| compound | symmetry | case | theory | remark | midgap formation energy [eV] |
|---|---|---|---|---|---|
| ordered MgSiAs0.5P1.5 | C2, monoclinic | point defect H_i, at the defect's most favorable μ limit | r²SCAN with HSE06 band edges | - | 1.35 |
| Sn2CdBeAs4 | I-4, tetragonal | point defect C_As, at the defect's most favorable μ limit | r²SCAN+rVV10 with HSE06 band edges | - | 2.45 |
| Ruddlesden-Popper TiSr2O4 | - | point defect Pr_Sr, at the defect's most favorable μ limit | r²SCAN with HSE06 band edges | Its formation energy is below zero at every Fermi level, so either the crystal takes up this defect in bulk, or a competing phase that would limit it isn't listed | -2.30 |
| BeZnSe2 | I-42d, tetragonal | point defect H_i, at the defect's most favorable μ limit | r²SCAN with HSE06 band edges | - | 2.33 |
| Sc2BaSi3O10 | P21/m, monoclinic | point defect F_O, defect at 4f (0.15, 0.61, 0.49), synthesis conditions under which it forms most readily | r²SCAN with HSE06 band edges | further charges may be stable | 0.18 |
| rhombohedral AlLaO3 | R-3c, rhombohedral | point defect Mg_La, at the defect's most favorable μ limit | r²SCAN with HSE06 band edges | - | 1.26 |
| Hg2MgSe3 | Imm2, orthorhombic | point defect Se_Hg, at the defect's most favorable μ limit | r²SCAN+rVV10 with HSE06 band edges | further charges may be stable | 1.51 |
| BeZn3Te4 | P-43m, cubic | point defect H_i, at the defect's most favorable μ limit | r²SCAN+rVV10 with HSE06 band edges | - | 1.62 |